Computed values

* MgYPd2 (P4/mmm, tetragonal), silver atom occupying a magnesium lattice site (AgMg), 1 in 8: HSE06 (remark: doubtful: it includes the strain energy of another functional's geometry) substitution energy 0.77 eV
* Sr3V2O8 (R-3m, rhombohedral), cerium atom occupying a strontium lattice site (Ce_{Sr}) (6-fold site), 1 in 6: r²SCAN (remark: doubtful: the cell isn't fully relaxed) substitution energy 0.25 eV
* Sc5Si3 (P63/mcm), Y substituting for Sc (15-fold site), 1 in 30: r²SCAN substitution energy 0.17 eV
* YCuAl2 (C2/m, monoclinic), tantalum atom occupying an yttrium lattice site (TaY) (20-fold site), 1 in 9: rev-vdW-DF2 (remark: doubtful: it includes the strain energy of another functional's geometry) substitution energy 2.93 eV
* Rh2NiAl (Fm-3m, cubic), copper atom occupying a nickel lattice site (CuNi), 1 in 8: PET-OMat-S (machine-learned potential) substitution energy -0.18 eV
* Cu3GaAl2Se6 (C2, monoclinic), arsenic atom occupying a selenium lattice site (AsSe) (site 4 of 6), 1 in 12: GGA-PBEsol substitution energy 1.27 eV
* ordered Cs0.5Rb0.5CdP (P-3m1, trigonal), carbon atom occupying a phosphorus lattice site (CP), 1 in 8: PBEsol+D3(BJ) (remark: doubtful: it includes the strain energy of another functional's geometry) substitution energy 4.39 eV
* TaMoSSe3 (P3m1), P substituting for S (next to 3 Mo), 1 in 6: r²SCAN (remark: doubtful: it includes the strain energy of another functional's geometry) substitution energy 1.60 eV
* Sr2FeAlO6 (P4/mmm, tetragonal), silicon atom occupying an aluminum lattice site (SiAl), 1 in 4: r²SCAN substitution energy -0.73 eV
* TiAl (P3m1), Ta substituting for Ti (site 1 of 5), 1 in 20: rev-vdW-DF2 (remark: doubtful: it includes the strain energy of another functional's geometry) substitution energy 0.38 eV
* ordered HfSnS1.5Se2.5 (P3m1, trigonal), bismuth atom occupying a selenium lattice site (BiSe) (site 3 of 5), 1 in 15: r²SCAN (remark: doubtful: it includes the strain energy of another functional's geometry) substitution energy 3.22 eV
* WO3 (P6_3/mcm, hexagonal), fluorine atom occupying an oxygen lattice site (FO) (next to 1 W), 1 in 18: r2SCAN+rVV10 substitution energy -0.75 eV
* Zr5Te4 (I4/m), B substituting for Te, 1 in 12: r²SCAN substitution energy 2.77 eV
* HfAuIn (P-6m2), Al substituting for In, 1 in 12: r2SCAN+SOC (remark: doubtful: it includes the strain energy of another functional's geometry) substitution energy -0.72 eV
* Ta4FeCu (P4/mcc, tetragonal), aluminum atom occupying an iron lattice site (AlFe), 1 in 4: GGA-PBEsol substitution energy 0.23 eV
* Ti3AlC (R-3m, rhombohedral), tin atom occupying an aluminum lattice site (SnAl), 1 in 7: r²SCAN substitution energy -0.01 eV